DFT results

Within harmonic transition-state theory on rev-vdW-DF2, oxygen-assisted activation HCl* + O* → OH* + Cl* on Ru(0001) precovered with 9.8 O per nm² (in-plane cell area 1.02 nm²) (remark: this method missed its lab check on clean surfaces' barriers) is found to have a log10 of the forward rate constant in site⁻¹ s⁻¹ at 200 °C and unit coverages of 11.9, a log10 of the forward rate constant in site⁻¹ s⁻¹ at 300 °C and unit coverages of 12.1, a log10 of the forward rate constant in site⁻¹ s⁻¹ at 400 °C and unit coverages of 12.2 and a log10 of the reverse reaction rate per site in s⁻¹ at unit coverages and 300 °C of 6.7.